When the reaction HfCpCl2* → HfCl2* + (Cp)* on Hf/N-terminated HfN(100) is calculated with rev-vdW-DF2 (remark: a much lower path may exist; DFT didn't follow the whole path), the hafnium-carbon distance in the activated complex (bond being broken) is 2.89 Å, the modulus of the imaginary harmonic frequency of the transition structure on a rigid slab is 46 cm-1, the net atomic Bader charges summed over the adsorbate in the transition state is -0.81 e and the ZPE(TS) − ZPE(reactant state) is -0.05 eV.